Calculated properties

An In atom (bonded to 6 O; 3.64 Å from the defect) at interstitial H (charge -1; as H on metal; nearest metals Zn at 1.6 Å, Zn at 1.8 Å, In at 2.7 Å, In at 2.7 Å and Zn at 3.2 Å) in InGaZnO4 (amorphous) was studied in HSE06 on r²SCAN geometries (remark: such values missed their lab check, which had only other elements; a learned potential made the glass; usually not the lowest form at this charge; includes a lasting rearrangement of the glass; the sign means little, as η is near 1), where its ¹¹⁵In C_Q equals 284 MHz.